DFT results

formula & space group & system & method & remark & result & measured \\
\hline
Cs2H2FCl3 & Fmm2 & +1.2% uniaxial strain along [100] & r²SCAN & - & unit cell dimension a 8.856 Å; b-axis lattice constant 9.986 Å; length of lattice vector c 10.24 Å; mass density 2.883 g/cm³; average nearest-neighbor distance 1.936 Å; distance from cesium to the closest atom in its first coordination shell 3.501 Å & - \\
trigonal Cd$_4$Hg$_4$S$_7$Se & P3m1 & - & DSH & - & theoretical E$_{gap}$ 1.21 eV & - \\
full-Heusler MnPd$_2$Sn & - & - & PBEsol & - & E$_f$ -0.38 eV/atom & - \\
SrGaAlSe4 & P4/nbm & - & HSE06 & - & theoretical direct band gap 3.053 eV; hole effective mass (harmonic mean over directions) 0.696 m₀; Hill shear modulus 19.44 GPa; Young's modulus (Voigt–Reuss–Hill average) 48.30 GPa; second-order elastic constant C$_{11}$ 47.86 GPa; second-order elastic constant C$_{12}$ 19.86 GPa & - \\
cubic Ba$_2$SrWO$_6$ & Fm-3m & on the lattice of Ba2CaWO6 & BEEF-vdW & without LO-TO splitting & highest phonon wavenumber at q = 0 (without LO–TO splitting) 873 cm⁻¹ & - \\
trigonal SrCa$_2$Bi$_2$ & P-3m1 & - & PBEsol & - & E$_f$ -0.91 eV/atom & - \\
tetragonal AuAlS$_2$ & I4/mcm & on the lattice of InAlS2 & HSE06 & - & DOS within ~0.2 eV of E$_F$ 0.065 states/eV per atom & - \\
cubic Ca$_3$SnSe$_4$ & Pm-3m & - & LDA & - & Hill shear modulus 33.31 GPa; Young's modulus (Voigt–Reuss–Hill average) 83.70 GPa; highest zone-center phonon frequency of the computed cell 197.0 cm⁻¹; Poisson's ratio (Voigt–Reuss–Hill average) 0.257; polycrystalline longitudinal elastic wave velocity v$_l$ 4.691 km s⁻¹; transverse elastic wave velocity in the polycrystal 2.684 km s⁻¹ & - \\
Hf2CuC & P63/mmc & - & r2SCAN+SOC & - & volume per atom 15.3 Å³/atom & - \\
Pt4Zn6LiAu & I4/mmm & - & MACE-MPA-0 (machine-learned potential) & - & Hill shear modulus 48.44 GPa; Young's modulus (Voigt–Reuss–Hill average) 128.1 GPa; second-order elastic constant C$_{11}$ 183.0 GPa; second-order elastic constant C$_{12}$ 87.10 GPa; second-order elastic constant C$_{13}$ 101.0 GPa; second-order elastic constant C$_{33}$ 141.2 GPa & - \\
rhombohedral Ta$_2$Ni$_3$Ir & R-3m & - & PBEsol & without LO-TO splitting & highest phonon wavenumber at q = 0 (without LO–TO splitting) 400 cm⁻¹ & - \\
tetragonal TaNb$_2$P$_3$ & I4$_1$md & - & PBEsol & - & E$_f$ -1.08 eV/atom & - \\
monoclinic Ni$_3$Sn$_4$ & C2/m & +2.4% shear strain between [010] and [100] & PBEsol & - & DOS within ~0.2 eV of E$_F$ 0.412 states/eV per atom; E$_{strained}$ − E$_{unstrained}$ 1.682 meV per atom; σ$_{shear}$ 1.274 GPa & - \\
monoclinic ZrSe$_2$ & P2$_1$/m & - & PBEsol & without LO-TO splitting & highest phonon wavenumber at q = 0 (without LO–TO splitting) 238 cm⁻¹ & - \\
orthorhombic RbTlGeCl$_5$Br & Imm2 & - & HSE06 & - & theoretical E$_{gap}$ 2.78 eV & - \\
cubic PtGaGe & F-43m & - & r2SCAN+rVV10 & - & E$_f$ -0.48 eV/atom & - \\
TiMo2TaSi4 & Pmm2 & - & PBEsol & without LO-TO splitting & highest phonon wavenumber at q = 0 (without LO–TO splitting) 423 cm⁻¹ & - \\
cubic Pb$_6$HfO$_8$ & Fm-3m & - & SevenNet-0 (machine-learned potential) & - & Hill shear modulus 32.10 GPa; Young's modulus (Voigt–Reuss–Hill average) 84.93 GPa; second-order elastic constant C$_{11}$ 131.9 GPa; second-order elastic constant C$_{12}$ 54.06 GPa; second-order elastic constant C$_{44}$ 28.20 GPa; Poisson's ratio (Voigt–Reuss–Hill average) 0.323 & - \\
tetragonal ordered Mg$_{0.25}$Cd$_{0.75}$O & I4/mmm & - & HSE06+BSE & - & median energy of optical excitations 6.025 eV & - \\
Mo2P3 & P-6m2 & +0.75% biaxial strain in the (0001) plane & r²SCAN & - & unit cell dimension a 3.336 Å; length of lattice vector c 8.169 Å; mass density 6.008 g/cm³; average nearest-neighbor distance 2.327 Å; distance from molybdenum to the closest atom in its first coordination shell 2.408 Å; longest Mo bond length in the first coordination shell 2.473 Å & - \\
rhombohedral Au$_3$TaSeTe$_3$ & R3m & - & r2SCAN+D3(BJ) & - & electron band mass 0.54 m₀ & - \\
tetragonal Cs$_2$RuClBr$_5$ & I4mm & - & optB88-vdW & - & volume per atom 32.2 Å³/atom & - \\
wurtzite ZnS & P6$_3$mc & +1% biaxial strain in the (10-10) plane & DD-RSH-CAM & - & theoretical E$_{gap}$ 3.87 eV & unstrained ZnS (2H, P63mc): band gap = 3.91 eV (2 K, gap at Gamma) \\
tetragonal LiCuSc$_2$Se$_4$ & I-42m & - & sX-LDA & - & electron band mass 1.05 m₀ & - \\
tetragonal Ti$_2$As & I4/mmm & - & PET-OMat-S (machine-learned potential) & - & volume per atom 16.1 Å³/atom & - \\
trigonal MnRu$_3$Ga$_2$ & P-3m1 & on the lattice of MnNi3Ga2 & HSE06 & - & magnetic moment per atom 0.41 μ_B/atom & - \\
monoclinic ordered InP$_{0.25}$As$_{0.75}$ & Pm & - & r²SCAN & - & electron band mass 0.03 m₀ & - \\
trigonal In$_5$AlP$_4$Bi$_2$ & P3m1 & - & r²SCAN & - & DOS within ~0.4 eV of E$_F$ 0.138 states/eV per atom & - \\
hexagonal HfZr$_2$ & P6/mmm & - & HSE06 & - & theoretical E$_{gap}$ 0.00 eV & HfZr2 (phase not stated): band gap = 0 eV (a metal, no gap) \\
orthorhombic Ag$_5$Pt & Cmmm & - & HSE06 & - & E$_f$ -0.02 eV/atom & - \\
trigonal Co$_2$Al$_2$Ge & P-3m1 & - & HSE12 & - & DOS within ~0.2 eV of E$_F$ 0.386 states/eV per atom & - \\
tetragonal LiCuGa$_2$Se$_4$ & I-42m & - & AM05 & - & theoretical E$_{gap}$ 0.57 eV & - \\